Crystal  Symmetry  System  Theory  Remark  Largest principal self-force constant with all other atoms frozen [eV/Å²]  on-site IFC (intermediate axis, other atoms fixed) [eV/Å²]  on-site force constant along the softest direction (all other atoms fixed) [eV/Å²]
alpha-quartz SiO$_2$  P3$_2$21  carbon on the silicon site adjacent to carbon on the silicon site, charge +1, C1 symmetry, atom: the defect's C with the shorter distance to its nearest O, with 3 O as neighbours  r2SCAN meta-GGA  -  94.6  51.3  21.2
monoclinic HfO2  P21/c  C on O's site next to Ti on Hf's site, charge +4, at a 3-fold site of O, C1 symmetry, atom: the defect's C, with 2 O and 2 Hf as neighbours  r2SCAN meta-GGA  -  53.8  41.5  11.9
Si-I  -  substitutional nitrogen impurity adjacent to the nitrogen interstitial, charge 0, C2 symmetry, atom: one of the defect's two N, with 3 Si as neighbours  r2SCAN meta-GGA  -  26.7  21.5  4.98
4H-SiC  -  silicon self-interstitial, 4H polytype, charge 0, Cs symmetry, atom: the defect's Si, with 3 C and 5 Si as neighbours  r2SCAN meta-GGA  further local modes may be missing  37.2  20.4  15.2